Computed values

MACE-MPA-0 (machine-learned potential) gives ScGaSi2O7 (C2) (remark: without LO-TO splitting) a highest zone-center phonon frequency of 1086 cm-1.
MACE-MPA-0+D3(BJ) (machine-learned potential) gives tetragonal Sr2HfSnO6 (#123) (at p = 5 GPa) a volume of 13 Å³/atom.
PBE+D3(BJ) predicts that trigonal Mo3WS5Se3 (#156) ((0001) biaxial strain, ε = -0.8%) has a volume of 18 Å³/atom.
PBEsol+D3(BJ) predicts that Na2HCl (R-3m) (+1% biaxial strain in the (10-10) plane, other dimensions held) (remark: without LO-TO splitting) has a highest zone-center phonon frequency of 685 cm-1.
r²SCAN+D3(BJ) gives hexagonal MgTe (#186) (+3% [11-20] uniaxial strain) a calculated band gap of 3.1 eV. Experimentally, unstrained MgTe (phase not stated) has a band gap of 3.5 eV (approximate value).
DFT-PBE predicts that rhombohedral AgLiTaNbO6 (#146) (at the lattice parameters of NaLiTaNbO6) has a mean distance to the nearest neighbour of 1.982 Å and a mean distance from the Ag site to its 6 nearest neighbours of 2.537 Å.
DFT-HSE06 predicts that Rb2BrI (P4/mmm) has a calculated smallest direct gap of 5.021 eV.
GFN1-xTB (tight binding) gives tetragonal ordered Ge0.5Si2.5N4 (#82) (-1.5% [110] uniaxial strain) (remark: doubtful) a hole mass (harmonic mean over directions) of 2.080 m_e.
PBE+U gives orthorhombic EuMn2CSi (#63) a volume of 15 Å³/atom.
PET-OMat-S (machine-learned potential) predicts that monoclinic Cd4SeSTe2 (#6) ((001) biaxial strain, ε = +1.2%) has a volume of 32 Å³/atom.
DFT-r2SCAN gives orthorhombic V2O5 (#59) (at the lattice parameters of Ta2O5) a mean distance to the nearest neighbour of 1.748 Å and a mean distance from the V site to its 6 nearest neighbours of 2.009 Å.
DFT-PBE gives Al4PAs2Sb (Amm2) (remark: doubtful: it includes the strain energy of another functional's geometry) an energy relative to the Pmm2 order of 15.76 meV/atom.